Simulation summary

formula; space group; system; method; remark; mean defect-induced phonon scattering rate at 0.5 THz [ns⁻¹]; mean defect-induced phonon scattering rate at 1 THz [ns⁻¹]; mean defect-induced phonon scattering rate at 1.5 THz [ns⁻¹]; mean defect-induced phonon scattering rate at 2 THz [ns⁻¹]; mean defect-induced phonon scattering rate at 3 THz [ns⁻¹]; mean defect-induced phonon scattering rate at 4 THz [ns⁻¹]
ZnInGaO4 (indium gallium zinc oxide); R3m; Ce at the Ga position, modeled as ordered, q = +1 defects at 1E20/cm³, no phonon scattering by electrons or holes; r2SCAN + T-matrix and Boltzmann transport; "this method missed its lab check on dopants that give free carriers; the defect's scattering is probably a little low; the real, disordered material conducts heat much less well"; 0.021; 0.43; 4.2; 48; 72; 38